Calculated properties

When the (001) surface of HfPd8Al2 (space group Immm) (6.1 Å film) is calculated with HSE06, the electronic density of states near the Fermi level (within about 0.2 eV) is 0.290 states/eV per atom.
When the (1 0 0) YCu2Ga2 surface (space group P4/nmm) (6.1-Å-thick slab) is calculated with HSE06, the electronic density of states near the Fermi level (within about 0.2 eV) is 0.507 states/eV per atom.
We ran PBEsol on the (1 1 0) ordered ZrIn0.5Al0.5 surface (space group Pmmm) (7.5-Å-thick slab) and found that its electronic density of states near the Fermi level (within about 0.2 eV) is 1.002 states/eV per atom.
We ran r2SCAN on the (11-20) Nb3WCN3 surface (space group P3m1) (5.9-Å-thick slab) and found that its electronic density of states near the Fermi level (within about 0.2 eV) is 0.591 states/eV per atom.